First-principles data

crystal; space group; system; method; remark; result
Ca4Mg3Ir2; C2/m; -; r2SCAN; -; "colour CIELAB (L*) 77; colour CIELAB (a*) 2; colour CIELAB (b*) 8; colour CIELAB (C*) 8"
FrRhF4; C2/c; -; r2SCAN; -; volume 17.0 Å³/atom
Sr5V3O12Br; P63/m; -; r2SCAN; -; distance to the next valence band 0.00 eV
AgAlGeSe4; I-4; -; r2SCAN+rVV10; -; "elastic constant (C11) 54.4 GPa; elastic constant (C12) 19.9 GPa; elastic constant (C13) 34.9 GPa; elastic constant (C33) 51.8 GPa; elastic constant (C44) 25.4 GPa; elastic constant (C66) 18.9 GPa"
LaFeSi2; Cmcm; -; r2SCAN; -; states at the Fermi level 0.39 per eV per atom
Ti5Mo3; Pmm2; -; r2SCAN; -; "shear modulus 24.0 GPa; Young's modulus 68.4 GPa; Poisson ratio 0.42; density 6.69 g/cm³; hydrostatic bulk modulus 150 GPa; universal anisotropy index 10"
SrCa2Pd2Pt7; R-3m; -; r2SCAN; -; "electrons per atom (filled shells, Pd 4d) 9.4; band centre from the Fermi level (filled shells, Pd 4d) -2.55 eV; electrons per atom (filled shells, Pt 5d) 9.1; band centre from the Fermi level (filled shells, Pt 5d) -3.31 eV"
Y6Ru5Zn; Immm; 99Ru Mössbauer spectrum; r2SCAN; -; mean isomer shift against Ru metal -0.16 mm/s
Co7As4; Amm2; -; r2SCAN; -; volume 12.4 Å³/atom
Na3Pa2NbN6; C2/m; -; HSE06; -; "theoretical least direct gap 2.47 eV; theoretical band gap with spin-orbit coupling 2.09 eV; theoretical least direct gap with spin-orbit coupling 2.38 eV"
Tl4HoTm3S8; R-3m; -; r2SCAN+rVV10; 4f levels left out; "energy above hull 0.0 meV/atom; density 7.24 g/cm³; formation energy with spin-orbit coupling -1.706 eV/atom"
GdY7O12; I212121; -; HSE06; -; theoretical band gap 5.51 eV